DFT results

Calculations on the reaction [C8H17O3P]H* + HfCl4 → [C8H17O3P]HfCl3* + HCl at a full inhibitor layer of octylphosphonic acid (bound by OctPO3H2 → PC8H18O3* + ½ H2; 5.4 per nm²), less one molecule per cell, on clean W(110) (1.48 nm² slab cell, gas phase at 10 Pa) with transition-state theory on optB88-vdW//r²SCAN+rVV10 (remark: not checked against measurements; from a constrained structure, not a true saddle; the reference layer relaxed to a lower form; the top may be a constrained point on the way into the layer; with estimated vibrations) yield a log10 of the surface reaction rate constant relative to the adsorbed state, k in s⁻¹, T = 250 °C of -19.4.